Compound; Space group; Functional; ΔHf [eV/atom]
Hf2SnSiO8; No. 10; MACE-MPA-0 (machine-learned potential); -2.9